First-principles data

With r2SCAN, we obtain for P42/nmc tetragonal ZrO2 containing 3.12% gallium and 3.12% vanadium on the metal sites (stress-free, one quasi-random Zr30GaVO64 cell) (remark: the same calculation in r2SCAN+rVV10 missed its lab check) a mean static permittivity (at fixed strain) of 48.0, a lowest principal static permittivity (at fixed strain) of 19.4, a middle principal static permittivity (at fixed strain) of 60.9 and a highest principal static permittivity (at fixed strain) of 63.6.